Calculated properties

When the band of the O-H stretch of weakly hydrogen-bonded OH bonded to Si (3 modes per cell) at the reacting site before the step O-H* + HfCl4 → O-HfCl3* + HCl on α-quartz SiO2(10-10) with a vicinal OH density of 7.6 per nm² (1.3 nm² per periodic cell) is calculated with r2SCAN+rVV10 (remark: such values missed their lab check in r2SCAN+rVV10; rough for a hydrogen-bonded group), the fundamental frequency in the Morse oscillator model is 3424 cm^-1.